Computed values

At the r²SCAN level, tetragonal TbNiSb2 (P4/nmm) shows a density of 8.60 g/cm³, an energy above competing phases of 58 meV/atom and a states at Fermi level of 0.55 per eV per atom. At the r2SCAN+rVV10 level, rhombohedral Co3Sb4O6F6 (R3) shows a quadrupole coupling of ¹²¹Sb of 17.39 mm/s. According to r²SCAN, Cu2ZnSiTeS3 (P1) has an electronic permittivity of 7.79, a lowest optical vibration at Γ of 69 cm⁻¹, a highest vibration at Γ, with the longitudinal shift of 499 cm⁻¹ and a mean frequency of the polar vibrations of 231 cm⁻¹. According to r²SCAN, YMn4Ga4Al4 (I4/mmm) has a volume of 15.6 Å³ per atom. According to r²SCAN, hexagonal Hf6Sn2As (P-62m) has a volume of 20.9 Å³ per atom. At the RPBE level, ZnAlPS (R3m) (compare: mixture) shows a band gap in RPBE of 2.08 eV. According to r2SCAN+rVV10, the hexagonal Rb2Te2 (11-20) surface (P-62m) has a surface energy of 0.24 J/m². At the HSE level, tetragonal PdVO4 (I41md) shows a calculated least direct gap of 1.77 eV. According to Boltzmann equation in the hybrid HSE06, Mg2ZnN2 (I4/mmm) has a share of the lattice thermal conductivity that is tunnelling between modes at 300 K by the Boltzmann equation in HSE06 of 1.72 %, a ratio of the best direction's lattice thermal conductivity to the worst's at 300 K by the Boltzmann equation in HSE06 of 1.25, a lattice thermal conductivity in HSE06 at 300 K in the worst direction of 15.2 W/(m K), a mean width of the phonons, as a share of their frequency, at 300 K by the Boltzmann equation in HSE06 of 1.68 % and a mean lattice thermal conductivity at 300 K by the Boltzmann equation in HSE06 of 16.48 W/(m K). At the r²SCAN level, the (10-14) surface of RhBO3 (R-3c) shows a surface energy of 1.40 J/m². According to r²SCAN, the (11-22) surface of BaCdGa4O8 (P-31m) has a surface energy of 1.30 J/m². At the GGA-PBEsol level, orthorhombic ScCoRu (Imma) shows a shear modulus of 65 GPa and a Young's modulus of 176 GPa. At the a fit to the RPA's screening (on r2SCAN's bands) level, monoclinic Sr2Cu2ZrSe5 (C2/m) shows an inverse range of the screening of 1.24 Å⁻¹. At the r2SCAN+rVV10 level, monoclinic Cu2Al2Te3Se (C2) shows a net magnetic moment of 0.00 μB per atom. At the r²SCAN level, the (201) surface of ErIrGe (Pnma) (remark: perhaps lowered by a distortion) shows a surface energy of 1.40 J/m². At the Boltzmann equation in r2SCAN+rVV10, with Te's mass set to 79 level, Ga4GeSb2Te (I-42m) (temperature: 300, mass of: Te, mass: 79.0) shows a mean lattice thermal conductivity at 300 K by the Boltzmann equation in r2SCAN, with one element's mass changed of 13.04 W/(m K), a lattice thermal conductivity in its best direction at 300 K by the Boltzmann equation in r2SCAN, with one element's mass changed of 13.52 W/(m K), a lattice thermal conductivity in its worst direction at 300 K by the Boltzmann equation in r2SCAN, with one element's mass changed of 12.08 W/(m K), a ratio of the best direction's lattice thermal conductivity to the worst's at 300 K by the Boltzmann equation in r2SCAN, with one element's mass changed of 1.12, a mean lattice thermal conductivity with one isotope of each element at 300 K by the Boltzmann equation in r2SCAN, with one element's mass changed of 13.29 W/(m K) and a mean width of the phonons, as a share of their frequency, at 300 K by the Boltzmann equation in r2SCAN, with one element's mass changed of 0.79 %. At the r²SCAN level, orthorhombic LiCaTa2O6F (Imma) shows a bulk modulus of 140 GPa. At the r2SCAN, for the best-conducting or the mean polarisation level, rhombohedral HoAu3Ga7 (R-3c) (remark: above a zero of ε1 at 0.71 eV that is too damped to count) shows an energy of the lowest plasmon for the best-conducting or the mean polarisation of 14.67 eV. According to r²SCAN, the orthorhombic Y3CuO (041) surface (Cmcm) has a surface energy of 1.15 J/m². At the anisotropic Eliashberg theory in PBEsol level, hexagonal Ti2GeN (P63/mmc) shows a superconducting temperature by anisotropic Eliashberg theory of 0.7 K. According to r2SCAN+rVV10, monoclinic CuCdAlS3 (Cm) has a net magnetic moment of 0.00 μB per atom. According to r²SCAN, tetragonal Ti4NbC4 (I4/m) has a resistivity at 300 K of 32.1 μΩ cm. At the r2SCAN+DMFT at 600 K with a fixed double counting level, tetragonal Mn4Fe2Ga3 (I4/mmm) (double counting: fixed, bands: r2scan, kelvin: 600) shows a resistivity's change with a tenth of the assumed scattering rate of 1 %, a paramagnet's power factor at 600 K by DMFT of 0.1 μW/(cm K²) and an electrons' thermal conductivity at 600 K by DMFT of 8.92 W/(m K). At the r²SCAN level, the cubic Co8N (100) surface (Fm-3m) shows a surface energy of 2.08 J/m².